With LAK ΔSCF on r²SCAN geometries, we obtain for a Hf atom (bonded to 5 O at 2.05 to 2.42 Å and 1 Ti at 3.03 Å; 3.8 Å from the defect's centre; 2.7 Å into the orthorhombic Hf0.5Zr0.5O2 from the electrode's outer plane that the polarization points away from) at F on O's site (1.4 Å outside the electrode's outer plane that the polarization points away from) in a stack of Hf0.5Zr0.5O2 (orthorhombic) between TiN(111) contacts (remark: atoms' shifts narrowly missed their lab check; one small model of the interface; atoms move off their sites; the stack's own moments are left out; a final state screened by an electron from the metal, up to 1 eV under the poorly screened one; the oxide's binding energies are probably too high) a Hf 4f chemical shift with respect to HfF4 vapour (solid's binding energy from the Fermi level, vapour's from the vacuum level) of -9.06 eV.